{"compound": "Lu5Sn3", "space_group": "P63/mcm", "system": "r2SCAN structure", "method": "r²SCAN with spin–orbit coupling + Boltzmann transport with a constant relaxation time", "remark": "the same calculation in r2SCAN missed its lab check on Hall coefficients for a constant mean free path; may not be converged", "ordinary low-field Hall coefficient R_H for B ∥ a at 295 K (negative for electrons) [×10⁻¹⁰ m³/C]": -24.2, "ordinary weak-field Hall coefficient at 295 K with the field along the c axis (negative for electron-like carriers) [×10⁻¹⁰ m³/C]": -11.3, "direction-averaged ordinary low-field Hall coefficient R_H at 295 K (negative for electrons) [×10⁻¹⁰ m³/C]": -19.9}
{"compound": "TaNiB2", "space_group": "Pnma", "system": "r2SCAN structure, axes b < a < c", "method": "HSE06 + Boltzmann transport with a constant mean free path", "remark": "the same calculation in r2SCAN missed its lab check; a component's sign depends on the scattering that is assumed; so anisotropic that a polycrystal's value can lie far from the mean", "ordinary low-field Hall coefficient R_H for B ∥ a at 295 K (negative for electrons) [×10⁻¹⁰ m³/C]": 8.98, "initial slope dρ_H/dB of the ordinary Hall resistivity for B ∥ b at 295 K (negative if electron-like) [×10⁻¹⁰ m³/C]": 11.8, "ordinary weak-field Hall coefficient at 295 K with the field along the c axis (negative for electron-like carriers) [×10⁻¹⁰ m³/C]": 0.524, "direction-averaged ordinary low-field Hall coefficient R_H at 295 K (negative for electrons) [×10⁻¹⁰ m³/C]": 7.11}
{"compound": "TaNi2Te2", "space_group": "Pnma", "system": "r2SCAN cell and atomic positions, with c > a > b", "method": "r²SCAN with spin–orbit coupling + Boltzmann transport with a constant relaxation time", "remark": "the same calculation in r2SCAN missed its lab check on Hall coefficients for a constant mean free path; without dispersion, so weakly bound layers or chains may lie too far apart; the mean Hall coefficient's sign depends on the scattering that is assumed; so anisotropic that a polycrystal's value can lie far from the mean; numerically unsure, as it hardly conducts in one direction", "ordinary low-field Hall coefficient R_H for B ∥ a at 295 K (negative for electrons) [×10⁻¹⁰ m³/C]": 0.397, "initial slope dρ_H/dB of the ordinary Hall resistivity for B ∥ b at 295 K (negative if electron-like) [×10⁻¹⁰ m³/C]": -8.11, "ordinary weak-field Hall coefficient at 295 K with the field along the c axis (negative for electron-like carriers) [×10⁻¹⁰ m³/C]": 6.92, "direction-averaged ordinary low-field Hall coefficient R_H at 295 K (negative for electrons) [×10⁻¹⁰ m³/C]": -0.265}
{"compound": "Sr3Al2Ge2", "space_group": "Immm", "system": "r2SCAN-relaxed structure, a < b < c", "method": "LAK + Boltzmann transport with a constant mean free path", "remark": "the same calculation in r2SCAN missed its lab check; so anisotropic that a polycrystal's value can lie far from the mean", "ordinary low-field Hall coefficient R_H for B ∥ a at 295 K (negative for electrons) [×10⁻¹⁰ m³/C]": -0.151, "initial slope dρ_H/dB of the ordinary Hall resistivity for B ∥ b at 295 K (negative if electron-like) [×10⁻¹⁰ m³/C]": 0.939, "ordinary weak-field Hall coefficient at 295 K with the field along the c axis (negative for electron-like carriers) [×10⁻¹⁰ m³/C]": 3.06, "direction-averaged ordinary low-field Hall coefficient R_H at 295 K (negative for electrons) [×10⁻¹⁰ m³/C]": 1.28}
{"compound": "CaNi4B", "space_group": "P6/mmm", "system": "DFT-r2SCAN optimised crystal structure", "method": "LAK + Boltzmann transport with a constant relaxation time", "remark": "the same calculation in r2SCAN missed its lab check on Hall coefficients for a constant mean free path", "ordinary low-field Hall coefficient R_H for B ∥ a at 295 K (negative for electrons) [×10⁻¹⁰ m³/C]": -4.34, "ordinary weak-field Hall coefficient at 295 K with the field along the c axis (negative for electron-like carriers) [×10⁻¹⁰ m³/C]": 0.544, "direction-averaged ordinary low-field Hall coefficient R_H at 295 K (negative for electrons) [×10⁻¹⁰ m³/C]": -2.71}
{"compound": "Li2AuIn", "space_group": "F-43m", "system": "DFT-r2SCAN optimised crystal structure", "method": "r²SCAN with spin–orbit coupling + Boltzmann transport with a constant relaxation time", "remark": "the same calculation in r2SCAN missed its lab check on Hall coefficients for a constant mean free path", "ordinary low-field Hall coefficient R_H at 295 K (negative for electrons) [×10⁻¹⁰ m³/C]": 1.16}
{"compound": "Rb3Cu8Se6", "space_group": "C2/m", "system": "r2SCAN structure, axes b < c < a", "method": "PBEsol + Boltzmann transport with a constant relaxation time", "remark": "the same calculation in r2SCAN missed its lab check on Hall coefficients for a constant mean free path; so anisotropic that a polycrystal's value can lie far from the mean", "direction-averaged ordinary low-field Hall coefficient R_H at 295 K (negative for electrons) [×10⁻¹⁰ m³/C]": 5.50}
{"compound": "Ca2Cu2Ga", "space_group": "Immm", "system": "r2SCAN-relaxed structure, a < b < c", "method": "r²SCAN + Boltzmann transport with a constant relaxation time", "remark": "this method missed its lab check on Hall coefficients for a constant mean free path; the mean Hall coefficient's sign depends on the scattering that is assumed; so anisotropic that a polycrystal's value can lie far from the mean", "ordinary low-field Hall coefficient R_H for B ∥ a at 295 K (negative for electrons) [×10⁻¹⁰ m³/C]": -2.84, "initial slope dρ_H/dB of the ordinary Hall resistivity for B ∥ b at 295 K (negative if electron-like) [×10⁻¹⁰ m³/C]": 0.789, "ordinary weak-field Hall coefficient at 295 K with the field along the c axis (negative for electron-like carriers) [×10⁻¹⁰ m³/C]": 1.39, "direction-averaged ordinary low-field Hall coefficient R_H at 295 K (negative for electrons) [×10⁻¹⁰ m³/C]": -0.221}